DFT results

- Co2Ta9S6 (P-62m): r2SCAN crystallographic density Dx 10.63 g/cm3, energy above the convex hull of competing phases -27 meV atom⁻¹, cohesive energy 6.64 eV atom⁻¹, density of states at the Fermi level 0.39 per eV per atom
- YWN2 (P-1): HSE06 calculated energy band gap 0.36 eV
- Mn2Ti3O8 (C2/m): r2SCAN maximum local magnetic moment 4.14 μ_B, saturation magnetisation μ_0M_s 0.00 T, ferromagnetic stabilization energy relative to the lowest competing magnetic order -6 meV per magnetic atom
- Sc6GeS3 (P2_1/m): r2SCAN net magnetization 0.00 Bohr magnetons per atom